Computed values

Task: estimate the DFT (PBEsol) result for CuLa3S7Si [P63].
Answer: theoretical E_gap 1.65 eV